{"formula": "orthorhombic BaSi₂O₅(100) grown on hexagonal MoSe₂(0001)", "xc": "r2SCAN+rVV10 with HSE06 band edges", "valence band step from the substrate to the film [eV]": -0.70, "conduction band step from the substrate to the film [eV]": 4.57}
{"formula": "cubic GaSb(100) grown on cubic InAs(100), fit 3", "xc": "r2SCAN+rVV10 with dielectric-dependent hybrid r2SCAN band edges", "remark": "this method missed its lab check", "conduction band step from the substrate to the film [eV]": 0.86, "measured": "the interface of InAs with GaSb: conduction band offset 0.88 eV (GaSb's edge is the higher, 300 K)"}
{"formula": "InAs(001) with an Yb₃Si₅ overlayer", "xc": "r2SCAN with HSE06 band edges", "remark": "this method failed a lab check: a barrier's change between two contacts on one III–V crystal; this method failed a lab check: a barrier's change between two nitrides or other such compounds on Si or Ge", "electron injection barrier [eV]": -0.76, "hole injection barrier [eV]": 1.01}
{"formula": "Pb₃Pd on a-HfO₂", "xc": "DFT-r2SCAN", "remark": "a learned potential made the glass; this method failed a lab check: effective work function on HfO₂", "effective gate work function φ_m,eff [eV]": 4.233}
{"formula": "orthorhombic Ag₃AsS₄(010) deposited on hexagonal SrAgP(0001)", "xc": "r2SCAN+rVV10", "work of separation W_sep [J/m²]": 1.07, "shortest distance across the interface [Å]": 2.82, "interface dipole (ID) [eV]": 3.19}
{"formula": "a-SiO₂/largely crystalline HfO₂ with a mixed CsO_x–ScO_x layer (50% Cs, 50% Sc)", "xc": "r2SCAN with HSE06's opening", "remark": "a learned potential made the glass", "computed slab bandgap [eV]": 4.598}
{"formula": "Si(001) with a GdSi₂ overlayer, with Zr segregation", "xc": "r2SCAN with HSE06 band edges", "remark": "this method failed its lab check; 4f levels left out", "electron injection barrier [eV]": 0.40, "hole injection barrier [eV]": 0.72}
{"formula": "In-doped Er₃Si₅(0001)/Si(111) interface (In on Si site)", "case": "at a coverage of 1.3 × 10¹⁴ atoms cm⁻²", "xc": "DFT-r2SCAN", "remark": "the reference site may not be converged; an idealized interface; this method failed its lab check", "energy change on moving the impurity from bulk silicon to the interface [eV]": -1.00, "ΔE_seg (Er₃Si₅ bulk → interface) [eV]": 0.07, "energy to move the dopant from the silicon interior to the Er₃Si₅ interior [eV]": -1.07}